PBE gives SnSi5C6 (P3m1) a transverse speed of sound in a polycrystal of 6.223 km/s and an elastic Debye temperature of 906.5 K. PET-OMAD-S (machine-learned potential) gives NbW2Mo (C2/m) (C2/m order with 67% unlike pairs) a transverse speed of sound in a polycrystal of 2.534 km/s and an elastic Debye temperature of 336.1 K. LDA predicts that Ge2Si (Pmn21) has a transverse speed of sound in a polycrystal of 3.545 km/s and an elastic Debye temperature of 420.8 K. PBE predicts that Al3PAs2 (I-4m2) has a transverse speed of sound in a polycrystal of 3.626 km/s and an elastic Debye temperature of 424.1 K. In experiments on GaAs (F-43m), the transverse speed of sound is 3.35 km/s (single crystal, 300 K, piezoelectrically active shear mode). In experiments on GaAs (phase not stated), the Debye temperature is 345 K (listed as high-temperature value). PBE gives wurtzite GaAs (P63mc) a transverse speed of sound in a polycrystal of 2.786 km/s and an elastic Debye temperature of 318.8 K. PBE predicts that In2AlN3 (I-4m2) has a transverse speed of sound in a polycrystal of 3.393 km/s and an elastic Debye temperature of 467.4 K. Measurements on Si (Fd-3m) find a transverse speed of sound of 5.33 km/s and a Debye temperature of 640 K. EDIP (force field) predicts that open-framework Si (Si24) has a transverse speed of sound in a polycrystal of 3.507 km/s and an elastic Debye temperature of 418.1 K. SevenNet-l3i5+D3(BJ) (machine-learned potential) predicts that ScIn3O6 (R32) (R32 order with 50% unlike pairs) has a transverse speed of sound in a polycrystal of 3.117 km/s and an elastic Debye temperature of 446.0 K.